formula & system & method & remark & transition-state destabilisation relative to the clean surface, both energies referenced to the gas (positive = less stable) [eV] \\
\hline
reaction Ru(cymene)(chd)* → Ru(cyclo[CH2CHCHCHCHCH])(cymene)* + H* on Ru(0001) precovered with 3.8 NH per nm² & 1.59 nm² cell, chd: 1,3-cyclohexadiene, cymene: p-cymene & r2SCAN+rVV10//rev-vdW-DF2 & the same calculation in rev-vdW-DF2 missed its lab check on clean surfaces' barriers; it binds differently on the clean surface & 0.87 \\
formation of NH$_{2}$* and H* from NH$_{3}$* on the Mo(110) slab with Cp preadsorbed at a surface density of 1.7 nm⁻² & surface cell area 1.75 nm² & optB88-vdW//rev-vdW-DF2 & the same calculation in rev-vdW-DF2 missed its lab check on clean surfaces' barriers; the clean surface's cell may differ in width & 0.18 \\